clean rutile-TiO₂(110) slab, surface Ti atom (bonded to 5 O; 1.4 Å below the surface's top heavy atom; one of 6 alike); r2SCAN ΔSCF on r2SCAN+rVV10 geometries (remark: less sure for a transition metal in a compound); initial-state term of ΔEB(Ti 2p3/2) relative to the substrate line -0.08 eV
pristine am-InGaZnO₄ surface, Ti atom (in C6H18N3Ti; bonded to 3 N, and to O of the surface) of reacted Ti(NMe2)4 (split into C6H18N3Ti (on O and Zn) and C2H6N (on Ga)), adsorbed at a surface density of 0.86 × 10¹⁴ per cm²; r2SCAN ΔSCF on r2SCAN+rVV10 geometries (remark: not checked against measurements; one small patch, and a learned potential made the glass; other products may be lower; less sure for a transition metal in a compound); initial-state part of the Ti 2p3/2 shift (relative to Ti bonded to 4 N in gaseous Ti(NMe2)4) 2.99 eV